Formula & Symmetry & Theory & Result \\
\hline
Mo12NiSi3 & Pmmm & r²SCAN & occupation n_4d per Mo atom 5.3; occupied Mo 4d band center relative to the Fermi level -2.99 eV; occupation n_3d per Ni atom 8.7; occupied Ni 3d band center relative to the Fermi level -2.08 eV; occupation n_3p per Si atom 2.8; occupied Si 3p band center relative to the Fermi level -4.35 eV \\
C14H18Cl3NO2S & P21 & r2SCAN+rVV10 & occupation n_2p per N atom 3.8; N 2p-band center vs. VBM (occupied states) -2.58 eV; occupation n_3p per S atom 3.1; S 3p-band center vs. VBM (occupied states) -4.33 eV; occupation n_3p per Cl atom 5.0; Cl 3p-band center vs. VBM (occupied states) -3.14 eV \\
C15H19AgBrN3O & P-1 & r2SCAN+rVV10 & occupation n_2p per N atom 3.0; N 2p-band center vs. VBM (occupied states) -5.89 eV; occupation n_1s per H atom 0.7; H 1s-band center vs. VBM (occupied states) -5.95 eV; occupation n_4p per Br atom 5.6; Br 4p-band center vs. VBM (occupied states) -1.80 eV \\
As2Mg2NiRu & Ibam & r²SCAN & occupation n_3d per Ni atom 8.9; occupied Ni 3d band center relative to the Fermi level -2.14 eV; occupation n_4d per Ru atom 7.6; occupied Ru 4d band center relative to the Fermi level -2.72 eV; occupation n_4s per As atom 1.7; occupied As 4s band center relative to the Fermi level -12.20 eV \\
Mg3NpN4 & I4/mmm & r²SCAN & occupation n_6d per Np atom 2.1; Np 6d-band center vs. VBM (occupied states) -3.90 eV; occupation n_5f per Np atom 3.9; Np 5f-band center vs. VBM (occupied states) -1.45 eV; occupation n_2p per N atom 4.3; N 2p-band center vs. VBM (occupied states) -2.57 eV \\
Ge2Ir2Pr & P4/nmm & r²SCAN & occupation n_4p per Ge atom 2.7; occupied Ge 4p band center relative to the Fermi level -3.96 eV \\
AlCuMg3Y3Zn & P-6 & r²SCAN & occupation n_3p per Al atom 2.9; occupied Al 3p band center relative to the Fermi level -1.56 eV \\
soddyite (U2SiO8·2H2O) & - & r²SCAN & occupation n_6d per U atom 1.7; U 6d-band center vs. VBM (occupied states) -3.30 eV; occupation n_5f per U atom 2.6; U 5f-band center vs. VBM (occupied states) -1.77 eV; occupation n_1s per H atom 0.3; H 1s-band center vs. VBM (occupied states) -7.33 eV \\
FeIr3 & Cmmm & r²SCAN & occupation n_3d per Fe atom 6.5; occupied Fe 3d band center relative to the Fermi level -3.69 eV; occupation n_5d per Ir atom 7.9; occupied Ir 5d band center relative to the Fermi level -3.69 eV \\
AsHfSbTi & P-3m1 & r²SCAN & occupation n_5d per Hf atom 3.2; occupied Hf 5d band center relative to the Fermi level -3.13 eV; occupation n_3d per Ti atom 3.0; occupied Ti 3d band center relative to the Fermi level -2.18 eV; occupation n_5s per Sb atom 1.5; occupied Sb 5s band center relative to the Fermi level -9.97 eV \\
C20H36BrCuN4 & I-4m2 & r2SCAN+rVV10 & occupation n_2p per N atom 3.3; N 2p-band center vs. VBM (occupied states) -5.77 eV; occupation n_1s per H atom 0.6; H 1s-band center vs. VBM (occupied states) -5.08 eV; occupation n_3d per Cu atom 9.5; Cu 3d-band center vs. VBM (occupied states) -2.33 eV \\
CuIn2Rh4Sc & P4/mmm & r²SCAN & occupation n_5s per In atom 1.1; occupied In 5s band center relative to the Fermi level -6.25 eV; occupation n_5p per In atom 2.1; occupied In 5p band center relative to the Fermi level -3.27 eV \\
In2La3Pd2RhSn & Amm2 & r²SCAN & occupation n_4d per Pd atom 9.2; occupied Pd 4d band center relative to the Fermi level -3.29 eV; occupation n_5s per In atom 1.1; occupied In 5s band center relative to the Fermi level -5.52 eV; occupation n_5p per In atom 2.0; occupied In 5p band center relative to the Fermi level -2.16 eV \\
BaH6IrNa & F-43m & r²SCAN & occupation n_5p per Ba atom 6.0; Ba 5p-band center vs. VBM (occupied states) -10.93 eV; occupation n_5d per Ir atom 8.2; Ir 5d-band center vs. VBM (occupied states) -1.02 eV; occupation n_1s per H atom 1.3; H 1s-band center vs. VBM (occupied states) -2.11 eV \\
Mg3Pd2Sc & Pmc21 & r²SCAN & occupation n_3d per Sc atom 1.8; occupied Sc 3d band center relative to the Fermi level -1.95 eV; occupation n_4d per Pd atom 9.6; occupied Pd 4d band center relative to the Fermi level -3.46 eV \\
AgO3Te & P21/m & r²SCAN & occupation n_2p per O atom 5.0; O 2p-band center vs. VBM (occupied states) -3.66 eV \\
CaCuGe3 & I4mm & r²SCAN & occupation n_3d per Cu atom 9.7; occupied Cu 3d band center relative to the Fermi level -4.04 eV; occupation n_4s per Ge atom 1.6; occupied Ge 4s band center relative to the Fermi level -8.60 eV; occupation n_4p per Ge atom 3.0; occupied Ge 4p band center relative to the Fermi level -3.75 eV \\
Au9La3Sn2 & Immm & r²SCAN & occupation n_5d per La atom 2.1; occupied La 5d band center relative to the Fermi level -2.84 eV; occupation n_4f per La atom 0.2; occupied La 4f band center relative to the Fermi level -2.24 eV; occupation n_5d per Au atom 9.6; occupied Au 5d band center relative to the Fermi level -4.69 eV \\
C12H10Na2O6P2 & C2/c & r2SCAN+rVV10 & occupation n_2p per O atom 5.1; O 2p-band center vs. VBM (occupied states) -3.26 eV \\
AgCa3Pd & P21/c & r²SCAN & occupation n_4d per Pd atom 9.7; occupied Pd 4d band center relative to the Fermi level -2.97 eV; occupation n_4d per Ag atom 9.9; occupied Ag 4d band center relative to the Fermi level -5.14 eV \\
ScNi2Ga2 & I4/mmm & r²SCAN & occupation n_4p per Ga atom 2.5; occupied Ga 4p band center relative to the Fermi level -3.28 eV \\
CoGa3Sr2 & P63/mmc & r²SCAN & occupation n_3d per Co atom 7.7; occupied Co 3d band center relative to the Fermi level -2.21 eV; occupation n_4s per Ga atom 1.3; occupied Ga 4s band center relative to the Fermi level -5.99 eV; occupation n_4p per Ga atom 2.6; occupied Ga 4p band center relative to the Fermi level -2.29 eV \\
(NH4)2SrFe(CN)6·2H2O & C2/c & r2SCAN+rVV10 & occupation n_2p per N atom 3.9; N 2p-band center vs. VBM (occupied states) -4.69 eV; occupation n_1s per H atom 0.4; H 1s-band center vs. VBM (occupied states) -8.53 eV \\
GeLiO5U & C2/c & r2SCAN+U & occupation n_6d per U atom 1.5; U 6d-band center vs. VBM (occupied states) -3.96 eV; occupation n_5f per U atom 2.5; U 5f-band center vs. VBM (occupied states) -1.51 eV; occupation n_4s per Ge atom 0.6; Ge 4s-band center vs. VBM (occupied states) -7.94 eV \\